Relaxed structures from a DFT study of a Ge vacancy near the interface of HfO2 on Ge(001)

They can include metastable forms and reference structures, such as a clean host or a free molecule. Learned potentials proposed many of the starting structures, and made any amorphous part.

A periodic cell (Ge87H4Hf37O86, charge -4), relaxed in r2SCAN:
214
Lattice="11.3521 0 0 0 11.3521 0 -0.0988 -0.4446 27.7928" pbc="T T T"
Ge 0.366 2.487 0.495
Ge 8.157 5.522 0.534
Ge 5.875 7.949 0.512
Ge 11.084 8.826 0.488
Ge 2.693 0.103 0.605
Ge 8.77 0 0.696
Ge 5.116 3.247 0.698
Ge 3.316 5.035 0.712
Ge 9.817 7.046 1.696
Ge 7.074 9.81 1.722
Ge 4.216 1.392 1.998
Ge 1.463 4.11 1.979
Ge 4.226 6.915 2.001
Ge 1.324 9.951 1.983
Ge 10.102 1.428 2.095
Ge 6.94 4.107 2.077
Ge 11.283 5.629 3.194
Ge 8.477 8.432 3.27
Ge 2.81 8.476 3.314
Ge 5.682 11.221 3.262
Ge 8.466 2.731 3.416
Ge 2.766 2.702 3.508
Ge 5.622 5.576 3.533
Ge 0.051 -0.044 3.56
Ge 9.895 4.237 4.738
Ge 1.364 7.013 4.679
Ge 6.984 1.318 4.804
Ge 7.081 7.055 4.797
Ge 9.883 9.824 4.773
Ge 4.191 9.947 4.787
Ge 4.25 4.066 4.922
Ge 1.491 1.295 5.021
Ge 2.76 5.58 6.133
Ge 11.324 2.814 6.199
Ge 8.461 5.6 6.211
Ge -0.004 8.429 6.162
Ge 5.644 8.485 6.165
Ge 8.447 11.242 6.158
Ge 3.192 0.213 6.512
Ge 5.308 2.362 6.471
Ge 6.956 4.049 7.468
Ge 4.19 7.018 7.545
Ge 1.494 9.914 7.475
Ge 9.872 1.343 7.57
Ge 9.915 7.027 7.603
Ge 1.421 4.187 7.656
Ge 7.03 9.902 7.65
Ge 5.481 0.13 8.739
Ge 3.044 2.603 8.683
Ge 0.009 -0.096 8.928
Ge 5.612 5.54 8.923
Ge 8.44 2.775 8.979
Ge -0.025 5.61 9.012
Ge 2.784 8.448 8.979
Ge 8.508 8.478 9.002
Ge 1.469 1.396 10.225
Ge 7.036 1.268 10.332
Ge 7.042 6.994 10.299
Ge 4.291 9.895 10.28
Ge 4.158 4.133 10.354
Ge 9.938 4.147 10.398
Ge 1.369 7.039 10.447
Ge 9.954 9.897 10.455
Ge 2.798 -0.078 11.668
Ge 8.502 5.644 11.722
Ge 5.604 8.389 11.708
Ge 8.564 0.043 11.842
Ge 0.041 2.656 11.766
Ge 5.671 2.745 11.751
Ge 2.749 5.555 11.83
Ge -0.001 8.469 11.941
Ge 7.046 9.904 13.031
Ge 4.152 1.355 13.123
Ge 7.263 4.057 13.124
Ge 4.186 6.971 13.199
Ge 1.321 4.132 13.263
Ge 9.882 6.993 13.303
Ge 1.49 9.946 13.3
Ge 10.046 1.335 13.398
Ge 5.882 5.623 14.282
Ge 5.499 -0.182 14.404
Ge 10.815 5.091 14.495
Ge 8.178 8.361 14.512
Ge 9.129 3.276 14.598
Ge 3.182 8.736 14.599
Ge 2.633 2.537 14.654
O 6.76 7.205 14.719
Ge 0.266 0.085 14.883
O 4.393 9.99 15.256
H 6.288 0.488 15.559
O 1.497 1.333 15.55
H 11.257 5.38 15.916
O 5.853 5.189 16.028
O 3.517 2.84 16.137
O 2.593 8.453 16.228
O 8.758 3.006 16.349
O 7.978 8.8 16.254
O 10.896 10.796 16.345
O 3.001 5.627 16.365
O 8.458 5.927 16.686
Hf 6.571 7.104 16.841
O 0.005 7.907 17.02
O 4.943 8.03 17.241
O 4.307 0.529 17.331
Hf 7.5 4.169 17.449
Hf 1.829 6.903 17.422
O 8.07 0.487 17.475
O 5.785 3.009 17.495
Hf 3.986 4.397 17.535
Hf 3.998 9.787 17.526
O 2.071 10.645 17.546
Hf 2.413 1.319 17.66
Hf 6.189 1.082 17.929
O 0.255 5.65 17.942
Hf 0.235 9.715 18.02
O 2.203 3.329 18.128
Hf 8.161 9.809 18.135
Hf 9.819 6.714 18.19
O 6.098 10.261 18.188
O 5.821 5.599 18.378
Hf 9.719 1.556 18.477
O 7.602 7.693 18.526
O 0.491 1.217 18.561
O 9.846 8.622 18.827
O 9.845 10.903 18.836
O 2.807 5.674 18.896
O 1.864 8.321 18.894
O 8.034 2.696 18.984
O 10.454 3.474 18.974
O 8.316 5.232 18.968
Hf 0.899 4.269 19.294
O 3.945 9.883 19.558
O 2.88 1.132 19.742
O 5.744 0.963 19.838
O 4.252 3.755 19.881
Hf 6.774 6.428 19.923
O 0.574 10.215 20.05
O 7.746 10.183 20.124
O 10.22 6.147 20.182
Hf 9.054 4.005 20.468
O 5.959 8.157 20.502
Hf 1 0.861 20.63
O 10.072 1.373 20.598
Hf 5.737 10.236 20.555
Hf 2.42 9.103 20.738
O 1.241 2.876 20.836
Hf 3.4 5.432 20.85
Hf 4.425 2.074 20.89
Hf 9.581 10.41 20.948
O 1.244 5.446 21.007
O 7.845 5.43 21.33
O 3.347 7.36 21.326
O 5.362 5.779 21.48
O 10.451 3.926 21.922
Hf 10.984 6.742 21.94
O 9.547 8.586 21.897
O 8.055 3.011 22.047
O 4.19 9.559 22.021
O 2.028 10.845 21.966
O 0.904 8.319 22.119
O 5.442 0.334 22.209
O 10.918 -0.13 22.357
O 8.38 0.153 22.36
Hf 5.171 7.769 22.4
O 3.213 1.751 22.47
O 5.342 3.138 22.518
O 3.037 4.392 22.537
Hf 1.011 3.886 22.641
O 6.76 9.229 22.712
Hf 9.674 1.839 22.755
Hf 6.772 4.501 22.767
Hf 3.66 -0.117 23.29
O 0.352 2.057 23.422
O 9.546 6.431 23.361
O 6.775 6.725 23.359
Hf 0.616 9.877 23.438
O 0.667 5.727 23.513
Hf 8.39 8.2 23.637
Hf 6.819 -0.191 23.734
Hf 3.852 3.214 23.985
O 4.604 7.504 24.316
O 2.464 9.854 24.263
O 9.517 3.395 24.423
O 10.362 9.039 24.426
O 9.385 0.944 24.622
O 5.024 10.447 24.611
O 1.871 3.686 24.681
O 7.355 4.609 24.703
O 6.82 1.6 24.771
O 4.855 4.745 24.792
O 3.122 1.393 24.909
O 8.006 9.89 24.876
O 0.339 -0.177 25.137
Hf 9.339 5.374 25.084
Hf 1.138 1.7 25.28
Hf 6.078 6.319 25.299
Hf 1.455 5.725 25.461
O 8.13 7.03 25.456
Hf 3.673 8.874 25.578
Hf 9.76 10.589 25.613
Hf 8.363 2.353 25.712
O 2.189 7.529 25.67
O 10.993 5.718 26.14
O 11.105 2.42 26.63
O 5.216 7.816 26.654
O 8.614 4.117 26.93
O 2.568 4.969 26.939
O 8.556 0.565 26.989
H 0.295 8.011 26.961
H 5.492 2.432 27.067
O 3.329 10.001 27.187
O 1.572 0.937 27.542
O 6.682 6.042 27.561
O 9.88 9.762 27.587

A periodic cell (Ge87H4Hf37O86, charge +1, net moment 1 μB), relaxed in HSE06:
214
Lattice="11.3521 0 0 0 11.3521 0 -0.0988 -0.4446 27.7928" pbc="T T T"
Ge 0.329 2.37 0.499
Ge 5.835 7.878 0.52
Ge 11.122 8.684 0.475
Ge 8.136 5.464 0.551
Ge 2.647 11.34 0.634
Ge 5.09 3.173 0.651
Ge 3.27 4.932 0.66
Ge 8.834 11.17 0.712
Ge 9.829 6.947 1.687
Ge 7.07 9.725 1.724
Ge 4.199 1.32 1.948
Ge 1.457 4.011 1.976
Ge 6.911 4.022 2.05
Ge 4.202 6.784 2.001
Ge 1.315 9.832 2
Ge 10.08 1.322 2.129
Ge 11.29 5.543 3.163
Ge 8.482 8.35 3.236
Ge 5.674 11.182 3.21
Ge 2.785 8.351 3.275
Ge 8.457 2.689 3.391
Ge 2.791 2.611 3.479
Ge 5.642 5.473 3.535
Ge 0.057 11.204 3.554
Ge 9.903 4.181 4.707
Ge 1.36 6.927 4.654
Ge 9.877 9.749 4.737
Ge 4.241 9.808 4.683
Ge 7.02 1.214 4.766
Ge 7.087 6.996 4.764
Ge 4.207 3.988 4.928
Ge 1.462 1.28 4.974
Ge 2.797 5.577 6.124
Ge 11.322 8.34 6.106
Ge 5.66 8.429 6.135
Ge 8.504 11.21 6.127
Ge 11.303 2.765 6.182
Ge 8.499 5.582 6.159
Ge 2.951 11.204 6.294
Ge 5.588 2.484 6.418
Ge 7.065 4.128 7.545
Ge 1.38 4.22 7.547
Ge 4.202 7.019 7.533
Ge 1.388 9.775 7.528
Ge 7.048 9.891 7.537
Ge 9.868 1.333 7.562
Ge 9.904 7.011 7.577
Ge 5.595 0.143 8.739
Ge -0.021 -0.107 8.907
Ge 5.654 5.611 8.912
Ge 8.523 2.814 8.994
Ge 2.79 2.894 9.034
Ge -0.003 5.645 9.039
Ge 2.802 8.426 8.981
Ge 8.517 8.516 8.996
Ge 4.247 9.97 10.219
Ge 1.417 1.322 10.272
Ge 7.059 1.392 10.323
Ge 7.067 7.067 10.285
Ge 9.976 4.204 10.414
Ge 4.267 4.27 10.429
Ge 9.955 9.91 10.45
Ge 1.381 7.072 10.462
Ge 2.847 -0.022 11.694
Ge 8.544 5.746 11.704
Ge 5.659 8.508 11.67
Ge 8.555 0.063 11.807
Ge 0.071 2.752 11.787
Ge 5.686 2.798 11.783
Ge 2.752 5.641 11.881
Ge 0.02 8.518 11.949
Ge 7.277 4.168 13.04
Ge 4.175 1.425 13.145
Ge 7.057 9.985 13.054
Ge 4.233 7.093 13.177
Ge 10.04 1.391 13.333
Ge 1.365 4.188 13.295
Ge 9.913 7.06 13.315
Ge 1.526 9.996 13.257
Ge 5.94 5.733 14.255
Ge 5.515 -0.106 14.44
Ge 9.083 3.351 14.497
Ge 10.807 5.128 14.485
Ge 8.224 8.439 14.521
Ge 3.217 8.842 14.6
Ge 2.638 2.583 14.689
O 6.807 7.303 14.673
Ge 0.31 0.154 14.8
O 4.37 10.107 15.233
O 1.459 1.415 15.454
H 6.319 0.561 15.564
H 11.266 5.361 15.916
O 5.911 5.265 15.955
O 3.521 2.862 16.146
O 2.554 8.473 16.135
O 8.575 3.097 16.154
O 8.062 8.889 16.228
O 10.98 10.766 16.192
O 3.076 5.676 16.345
O 8.5 6.019 16.639
Hf 6.603 7.173 16.83
O 0.035 7.98 17.062
O 5.02 8.209 17.138
Hf 7.479 4.238 17.419
Hf 1.913 6.954 17.388
O 4.375 0.621 17.495
O 8.094 0.563 17.543
O 5.763 3.104 17.523
O 2.14 10.74 17.471
Hf 3.98 4.423 17.561
Hf 4.06 9.883 17.689
Hf 2.449 1.384 17.82
O 0.318 5.678 17.766
Hf 0.357 9.808 17.921
Hf 6.263 1.22 18.111
O 2.195 3.398 18.134
Hf 9.89 6.742 18.121
Hf 8.153 9.889 18.138
O 5.852 5.71 18.314
O 6.177 10.375 18.301
O 7.631 7.788 18.49
O 0.502 1.218 18.616
Hf 9.741 1.559 18.609
O 9.951 10.856 18.68
O 2.119 8.459 18.771
O 8.004 2.757 18.911
O 10.449 3.509 18.87
O 8.322 5.308 18.921
O 2.832 5.726 18.883
O 9.953 8.572 19.011
Hf 0.857 4.391 19.263
O 4.063 9.997 19.684
O 2.847 1.166 19.832
O 4.253 3.746 19.924
Hf 6.802 6.516 19.905
O 5.832 1.019 20.017
O 10.378 6.025 20.008
O 0.653 10.231 19.976
O 7.956 10.213 20.187
Hf 9.118 4.115 20.407
O 6.005 8.227 20.539
O 10.037 1.534 20.631
Hf 0.938 0.926 20.737
Hf 2.476 9.138 20.726
Hf 9.89 9.843 20.684
Hf 5.904 10.304 20.745
O 1.166 2.939 20.766
Hf 3.414 5.43 20.848
Hf 4.425 2.09 21.009
O 1.319 5.462 20.992
O 7.905 5.546 21.284
O 3.354 7.381 21.295
O 5.389 5.806 21.42
O 9.407 8.264 21.829
O 10.482 4.354 21.899
Hf 10.89 6.578 21.936
O 0.754 8.307 21.94
O 8.104 3.129 21.968
O 1.923 10.847 22.02
O 4.144 9.573 22.077
O 10.704 10.967 22.208
O 5.323 0.358 22.367
Hf 5.125 7.797 22.393
O 3.133 1.773 22.506
O 8.036 0.377 22.585
O 5.321 3.178 22.624
Hf 0.985 3.916 22.57
O 3.026 4.419 22.57
Hf 9.436 1.689 22.693
Hf 6.793 4.553 22.681
O 6.695 9.291 22.734
O 0.264 1.961 23.14
O 6.707 6.743 23.341
Hf 3.546 -0.137 23.354
Hf 0.565 9.764 23.368
O 0.719 5.789 23.499
O 9.501 6.373 23.455
Hf 8.33 8.133 23.659
Hf 6.685 -0.208 23.94
Hf 3.752 3.238 24.033
O 2.407 9.675 24.206
O 4.555 7.482 24.322
O 9.446 3.339 24.444
O 10.302 8.945 24.363
O 1.686 3.633 24.616
O 7.234 4.649 24.624
O 9.553 0.882 24.686
O 4.865 10.439 24.73
O 2.884 1.358 24.906
O 7.989 9.847 24.911
O 4.678 4.718 24.985
O 0.356 -0.308 25.068
O 6.906 1.501 25.07
Hf 0.898 1.662 25.064
Hf 9.218 5.319 25.109
Hf 5.983 6.272 25.271
Hf 1.36 5.678 25.448
O 8.025 7.001 25.479
Hf 3.588 8.802 25.59
Hf 9.779 10.465 25.595
Hf 8.534 2.213 25.836
O 2.127 7.445 25.789
O 10.903 5.669 26.132
O 11.002 2.272 26.664
O 5.148 7.73 26.698
O 2.419 4.807 26.95
H 5.476 2.32 27.045
O 8.546 4.058 26.956
H 0.431 7.88 26.999
O 8.653 0.395 27.06
O 3.293 9.898 27.25
O 9.913 9.587 27.614
O 1.444 0.752 27.673
O 6.687 6.013 27.651

A periodic cell (Ge87H4Hf37O86), relaxed in HSE06:
214
Lattice="11.3521 0 0 0 11.3521 0 -0.0988 -0.4446 27.7928" pbc="T T T"
Ge 0.345 2.37 0.509
Ge 5.839 7.886 0.525
Ge 11.131 8.693 0.496
Ge 2.655 0 0.639
Ge 8.137 5.47 0.551
Ge 5.094 3.174 0.667
Ge 3.278 4.936 0.685
Ge 8.85 11.18 0.733
Ge 9.836 6.95 1.694
Ge 7.068 9.742 1.734
Ge 4.205 1.322 1.972
Ge 1.475 3.997 2.004
Ge 4.21 6.798 2.014
Ge 1.323 9.847 2.016
Ge 6.922 4.025 2.055
Ge 10.117 1.322 2.15
Ge 11.303 5.542 3.168
Ge 8.488 8.364 3.234
Ge 5.672 11.183 3.248
Ge 2.802 8.374 3.295
Ge 8.476 2.691 3.39
Ge 2.804 2.598 3.527
Ge 5.648 5.479 3.539
Ge 0.1 11.225 3.601
Ge 9.921 4.179 4.711
Ge 1.368 6.934 4.655
Ge 4.202 9.85 4.74
Ge 9.884 9.761 4.738
Ge 7.016 1.257 4.779
Ge 7.101 7.002 4.758
Ge 4.25 3.98 4.953
Ge 1.548 1.229 5.072
Ge 2.812 5.577 6.118
Ge 11.325 8.348 6.107
Ge 5.654 8.427 6.114
Ge 8.496 11.224 6.119
Ge 11.324 2.745 6.178
Ge 8.529 5.607 6.156
Ge 3.123 -0.074 6.534
Ge 5.593 2.475 6.497
Ge 1.37 4.233 7.536
Ge 7.088 4.154 7.506
Ge 4.201 7.028 7.534
Ge 1.409 9.792 7.479
Ge 7.019 9.906 7.515
Ge 9.866 1.336 7.563
Ge 9.905 7.04 7.579
Ge 5.453 0.167 8.606
Ge -0.022 -0.124 8.886
Ge 5.663 5.613 8.895
Ge 8.501 2.818 8.98
Ge 2.757 2.915 9.05
Ge -0.018 5.648 9.038
Ge 2.774 8.425 8.971
Ge 8.491 8.54 8.988
Ge 6.993 1.375 10.249
Ge 4.235 9.967 10.196
Ge 1.401 1.312 10.265
Ge 7.055 7.074 10.279
Ge 9.962 4.195 10.407
Ge 4.266 4.28 10.418
Ge 9.941 9.922 10.441
Ge 1.371 7.069 10.461
Ge 2.841 -0.03 11.685
Ge 8.534 5.748 11.691
Ge 5.642 8.515 11.659
Ge 8.516 0.08 11.766
Ge 0.061 2.746 11.781
Ge 5.676 2.791 11.761
Ge 2.747 5.64 11.878
Ge 0.005 8.523 11.938
Ge 7.264 4.167 13.024
Ge 7.048 9.988 13.041
Ge 4.166 1.425 13.136
Ge 4.227 7.098 13.175
Ge 10.017 1.385 13.32
Ge 1.36 4.181 13.289
Ge 9.904 7.061 13.303
Ge 1.514 9.995 13.255
Ge 5.936 5.734 14.249
Ge 5.508 -0.105 14.43
Ge 9.072 3.351 14.482
Ge 10.798 5.127 14.47
Ge 8.22 8.446 14.509
Ge 3.208 8.843 14.602
Ge 2.629 2.576 14.688
O 6.808 7.302 14.673
Ge 0.294 0.149 14.797
O 4.366 10.109 15.236
O 1.45 1.406 15.461
H 6.307 0.565 15.559
H 11.252 5.362 15.901
O 5.918 5.266 15.954
O 8.565 3.104 16.146
O 3.499 2.85 16.16
O 2.571 8.477 16.157
O 8.06 8.889 16.225
O 10.981 10.759 16.2
O 3.076 5.67 16.353
O 8.504 6.019 16.645
Hf 6.613 7.171 16.823
O 0.032 7.972 17.055
O 5.033 8.206 17.147
Hf 7.48 4.239 17.415
Hf 1.909 6.949 17.392
O 4.377 0.621 17.489
O 8.1 0.562 17.543
O 5.761 3.103 17.521
O 2.142 10.735 17.485
Hf 3.978 4.418 17.569
Hf 4.067 9.885 17.671
Hf 2.449 1.384 17.803
O 0.319 5.674 17.777
Hf 0.355 9.798 17.923
Hf 6.266 1.219 18.105
Hf 9.892 6.739 18.126
Hf 8.157 9.887 18.135
O 2.196 3.396 18.151
O 5.856 5.706 18.315
O 6.181 10.375 18.299
O 7.642 7.785 18.491
O 0.504 1.22 18.617
Hf 9.743 1.557 18.617
O 9.953 10.854 18.684
O 2.086 8.441 18.788
O 8.005 2.755 18.91
O 10.451 3.507 18.878
O 8.328 5.304 18.923
O 2.835 5.725 18.89
O 9.964 8.572 19.014
Hf 0.857 4.39 19.276
O 4.059 9.983 19.67
O 2.853 1.167 19.826
O 4.26 3.749 19.927
Hf 6.806 6.515 19.902
O 5.83 1.017 20.009
O 10.38 6.023 20.017
O 0.651 10.232 19.98
O 7.956 10.212 20.186
Hf 9.121 4.114 20.414
O 6.009 8.226 20.535
O 10.042 1.531 20.636
Hf 0.95 0.923 20.729
Hf 2.476 9.134 20.727
Hf 9.892 9.85 20.688
Hf 5.901 10.301 20.735
O 1.168 2.936 20.778
Hf 3.418 5.43 20.854
Hf 4.429 2.09 21.009
O 1.323 5.462 21.001
O 7.908 5.547 21.284
O 3.359 7.381 21.301
O 5.394 5.808 21.423
O 9.419 8.267 21.832
O 10.488 4.345 21.903
Hf 10.901 6.576 21.944
O 8.108 3.131 21.972
O 0.764 8.304 21.951
O 1.932 10.846 22.017
O 4.154 9.576 22.068
O 10.712 10.968 22.214
O 5.332 0.36 22.36
Hf 5.135 7.799 22.396
O 3.139 1.771 22.505
O 8.05 0.383 22.588
O 5.328 3.178 22.625
Hf 0.991 3.91 22.585
O 3.032 4.413 22.572
Hf 9.448 1.698 22.709
Hf 6.797 4.556 22.684
O 6.705 9.292 22.731
O 0.27 1.966 23.172
O 6.715 6.746 23.341
Hf 3.556 -0.138 23.352
Hf 0.57 9.767 23.375
O 0.725 5.779 23.508
O 9.508 6.37 23.456
Hf 8.339 8.132 23.662
Hf 6.697 -0.206 23.937
Hf 3.763 3.236 24.039
O 2.416 9.68 24.206
O 4.565 7.488 24.321
O 9.44 3.334 24.445
O 10.31 8.946 24.368
O 1.706 3.631 24.629
O 7.234 4.654 24.625
O 9.552 0.878 24.694
O 4.877 10.439 24.724
O 2.91 1.358 24.908
O 7.995 9.847 24.912
O 4.68 4.725 24.986
O 0.361 -0.307 25.076
O 6.911 1.499 25.072
Hf 0.923 1.657 25.094
Hf 9.222 5.314 25.115
Hf 5.989 6.278 25.279
Hf 1.371 5.672 25.465
O 8.034 7.004 25.476
Hf 3.595 8.805 25.597
Hf 9.783 10.464 25.608
Hf 8.538 2.208 25.849
O 2.142 7.442 25.781
O 10.907 5.666 26.13
O 11.015 2.281 26.67
O 5.153 7.737 26.697
O 8.548 4.064 26.949
O 2.412 4.811 26.975
H 0.426 7.883 27.015
O 8.666 0.401 27.071
H 5.473 2.318 27.059
O 3.292 9.908 27.243
O 1.466 0.768 27.649
O 6.692 6.023 27.64
O 9.917 9.591 27.619

A periodic cell (Ge87H4Hf37O86, charge -1, net moment 1 μB), relaxed in HSE06:
214
Lattice="11.3521 0 0 0 11.3521 0 -0.0988 -0.4446 27.7928" pbc="T T T"
Ge 0.419 2.441 0.527
Ge 8.181 5.514 0.529
Ge 5.883 7.935 0.52
Ge 11.114 8.792 0.471
Ge 2.718 0.053 0.622
Ge 5.131 3.223 0.688
Ge 3.324 5.003 0.713
Ge 8.822 11.305 0.708
Ge 9.858 7.008 1.683
Ge 7.096 9.796 1.727
Ge 4.245 1.362 1.988
Ge 1.52 4.054 2.028
Ge 4.259 6.858 2.023
Ge 1.347 9.904 1.987
Ge 10.161 1.377 2.128
Ge 6.971 4.079 2.054
Ge 11.32 5.589 3.177
Ge 8.508 8.406 3.236
Ge 2.816 8.414 3.289
Ge 5.704 11.21 3.257
Ge 8.519 2.724 3.384
Ge 2.838 2.642 3.541
Ge 5.674 5.518 3.541
Ge 0.12 11.26 3.593
Ge 9.944 4.211 4.725
Ge 1.389 6.963 4.668
Ge 9.908 9.789 4.746
Ge 4.213 9.879 4.74
Ge 7.046 1.304 4.764
Ge 7.127 7.029 4.764
Ge 4.289 4.02 4.957
Ge 1.566 1.265 5.076
Ge 2.805 5.568 6.136
Ge -0.012 8.37 6.125
Ge 5.649 8.431 6.114
Ge 8.499 11.247 6.117
Ge -0.006 2.775 6.204
Ge 8.526 5.613 6.176
Ge 3.167 -0.029 6.542
Ge 5.548 2.431 6.48
Ge 7.052 4.133 7.479
Ge 4.199 7.023 7.543
Ge 1.426 9.825 7.482
Ge 7.012 9.914 7.511
Ge 9.876 1.341 7.57
Ge 1.413 4.203 7.604
Ge 9.911 7.043 7.592
Ge 5.436 0.101 8.676
Ge -0.013 -0.115 8.908
Ge 2.911 2.737 8.93
Ge 5.636 5.575 8.905
Ge 8.477 2.811 8.968
Ge -0.029 5.623 9.04
Ge 2.749 8.408 8.975
Ge 8.474 8.531 8.992
Ge 4.188 9.923 10.246
Ge 1.399 1.343 10.275
Ge 6.976 1.365 10.26
Ge 7.034 7.043 10.274
Ge 4.204 4.233 10.405
Ge 9.937 4.171 10.416
Ge 9.93 9.915 10.44
Ge 1.344 7.049 10.472
Ge 2.768 -0.066 11.713
Ge 8.502 5.711 11.702
Ge 5.612 8.459 11.669
Ge 8.5 0.057 11.778
Ge 0.021 2.694 11.791
Ge 5.643 2.778 11.762
Ge 2.72 5.595 11.87
Ge -0.03 8.498 11.95
Ge 7.027 9.943 13.024
Ge 4.13 1.388 13.129
Ge 7.241 4.122 13.05
Ge 4.188 7.038 13.176
Ge 1.311 4.148 13.289
Ge 9.869 7.029 13.312
Ge 1.452 9.955 13.317
Ge 9.99 1.353 13.362
Ge 5.892 5.68 14.258
Ge 5.483 -0.148 14.399
Ge 9.055 3.316 14.52
Ge 10.771 5.102 14.49
Ge 8.174 8.402 14.512
Ge 3.168 8.766 14.604
Ge 2.59 2.539 14.675
O 6.774 7.242 14.671
Ge 0.223 0.093 14.896
O 4.362 10.035 15.205
H 6.3 0.505 15.532
O 1.432 1.352 15.506
H 11.218 5.348 15.919
O 5.868 5.221 15.969
O 3.479 2.824 16.135
O 8.591 3.055 16.204
O 2.609 8.446 16.209
O 7.976 8.84 16.222
O 10.883 10.778 16.337
O 3.011 5.615 16.36
O 8.469 5.959 16.661
Hf 6.583 7.128 16.821
O 0.047 7.89 16.988
O 4.974 8.092 17.164
O 4.326 0.559 17.35
Hf 7.463 4.191 17.442
Hf 1.839 6.897 17.411
O 8.103 0.5 17.522
O 5.754 3.034 17.495
Hf 4.027 9.824 17.528
O 2.084 10.654 17.5
Hf 3.961 4.383 17.554
Hf 2.417 1.31 17.714
O 0.265 5.625 17.899
Hf 6.216 1.116 17.973
Hf 0.259 9.694 18.029
O 2.198 3.325 18.138
Hf 9.839 6.691 18.148
Hf 8.174 9.818 18.159
O 6.103 10.306 18.187
O 5.832 5.626 18.33
O 7.57 7.729 18.508
O 0.483 1.207 18.582
Hf 9.73 1.531 18.571
O 9.847 8.604 18.723
O 8.02 2.726 18.943
O 8.314 5.265 18.944
O 2.798 5.666 18.899
O 1.87 8.314 18.876
O 9.853 10.878 18.931
O 10.446 3.472 18.97
Hf 0.891 4.275 19.297
O 3.947 9.881 19.547
O 2.878 1.133 19.76
O 5.739 0.985 19.867
O 4.25 3.765 19.895
Hf 6.766 6.457 19.902
O 0.68 10.227 20.014
O 7.717 10.194 20.135
O 10.246 6.13 20.16
Hf 9.062 4.055 20.453
O 5.961 8.177 20.517
O 10.041 1.403 20.638
Hf 5.716 10.257 20.561
Hf 0.999 0.849 20.662
Hf 2.423 9.108 20.727
O 1.229 2.876 20.834
Hf 4.423 2.096 20.924
Hf 3.396 5.439 20.856
O 1.247 5.442 21.014
Hf 9.501 10.455 21.035
O 7.845 5.474 21.303
O 3.348 7.364 21.336
O 5.364 5.794 21.458
O 10.445 3.959 21.929
Hf 10.983 6.736 21.936
O 9.527 8.611 21.909
O 8.056 3.058 22.026
O 4.188 9.573 22.015
O 2.026 10.841 21.993
O 0.889 8.322 22.099
O 5.429 0.342 22.238
O 10.933 -0.125 22.345
O 8.362 0.197 22.404
Hf 5.163 7.78 22.395
O 3.205 1.757 22.488
O 5.339 3.16 22.547
O 3.039 4.402 22.547
Hf 1.014 3.901 22.63
Hf 6.775 4.533 22.736
O 6.757 9.242 22.742
Hf 9.653 1.892 22.778
Hf 3.648 -0.116 23.302
O 0.336 2.081 23.416
O 9.537 6.445 23.358
O 6.756 6.734 23.352
Hf 0.622 9.87 23.428
O 0.66 5.736 23.518
Hf 8.382 8.205 23.648
Hf 6.785 -0.207 23.773
Hf 3.843 3.233 24.003
O 4.611 7.518 24.328
O 2.462 9.834 24.274
O 9.483 3.388 24.437
O 10.365 9.045 24.427
O 5.005 10.453 24.634
O 9.422 0.953 24.654
O 1.855 3.699 24.684
O 7.331 4.64 24.675
O 6.839 1.573 24.835
O 3.095 1.408 24.921
O 4.814 4.749 24.865
O 8.017 9.901 24.892
O 0.353 -0.179 25.134
Hf 9.313 5.382 25.065
Hf 1.119 1.711 25.254
Hf 6.065 6.315 25.285
Hf 1.429 5.715 25.469
O 8.114 7.032 25.455
Hf 3.661 8.853 25.582
Hf 9.778 10.58 25.61
Hf 8.381 2.319 25.744
O 2.188 7.505 25.702
O 10.962 5.725 26.133
O 11.154 2.41 26.692
O 5.203 7.782 26.685
O 8.599 4.113 26.931
O 8.599 0.537 27.04
O 2.493 4.946 26.997
H 0.359 7.985 26.962
H 5.494 2.374 27.067
O 3.368 9.958 27.231
O 1.577 0.868 27.607
O 6.727 6.066 27.615
O 9.902 9.713 27.604
